Simulation summary

| formula | symmetry | system | method | remark | result | expt. |
|---|---|---|---|---|---|---|
| CuAu-I ordered InGaAs2 | P-4m2 | Mg on In's site | HSE06 | - | ε(0/−) − E_v 0.02 eV; E_c − ε(0/−) 0.68 eV | - |
| NaLi3SiO4 | I41/a | antisite Li on the Si sublattice | r2SCAN with HSE06 band edges | - | ε(2+/+) − E_v 0.85 eV; E_c − ε(2+/+) 5.62 eV; ε(+/0) − E_v 1.58 eV; E_c − ε(+/0) 4.89 eV; ε(0/−) − E_v 2.29 eV; E_c − ε(0/−) 4.18 eV | - |
| chromium nitride (CrN) | Cmcm | - | r²SCAN | - | ΔE_hull 22 meV/atom; cohesive energy 4.98 eV per atom; density ρ 6.20 g/cc | CrN (cubic, Fm-3m): density 6.14 g/cm³ (theoretical density); CrN (rock-salt, Fm-3m): cohesive energy 5.15 eV per atom |
| RbNaS(100) | P4/nmm | RbNaS termination above RbNaS, from the bulk band edges | HSE06 | - | ionization potential 4.3 eV | - |
| O1-nickel dioxide | P-3m1 | H interstitial | r2SCAN+rVV10 with HSE06 band edges | further charges may be stable | ε(+/0) − E_v 2.08 eV; E_c − ε(+/0) 0.40 eV | - |
| RbSb2 | C2/m | Ge at the Sb position, crystallographic site 4i, (x, y, z) = (0.1, 0, 0.61) | r2SCAN+rVV10 with HSE06 band edges | - | ε(0/−) − E_v 0.13 eV; E_c − ε(0/−) 0.75 eV | - |
| CaB2C2 | I4/mcm | H interstitial, defect formation energy minimized over growth conditions | r2SCAN with HSE06 band edges | - | formation energy at the VBM for charge state +1 0.54 eV; formation energy at the VBM for charge state 0 1.51 eV; formation energy at the VBM for charge state -1 2.69 eV | - |
| HZO (HfZrO4) | Pc | Si–O complex (Si_Hf–O_i), modeled as an ordered alloy | HSE06 | - | metastable ε(−/2−) − E_v 1.64 eV; metastable E_c − ε(−/2−) 3.95 eV | - |
| rock-salt ytterbium monosulfide(110) | - | YbS termination above YbS | r²SCAN | - | E_surf 1.2 J/m^2 | - |
| CsErZnSe3 | Cmcm | Zn vacancy defect | r2SCAN+rVV10 with HSE06 band edges | 4f levels left out | ε(2+/0) − E_v 0.20 eV; E_c − ε(2+/0) 2.85 eV; ε(−/2−) − E_v 1.07 eV; E_c − ε(−/2−) 1.98 eV | - |
| GaSe2 | P1 | H interstitial | HSE06 | - | ε(+/0) − E_v 0.81 eV; E_c − ε(+/0) 0.79 eV; ε(0/−) − E_v 1.17 eV; E_c − ε(0/−) 0.43 eV | - |
| silver ditungstate (Ag2W2O7) | P-1 | (010) surface, half a layer of O termination above O, from the bulk band edges | HSE06 | - | electron affinity χ 5.5 eV | - |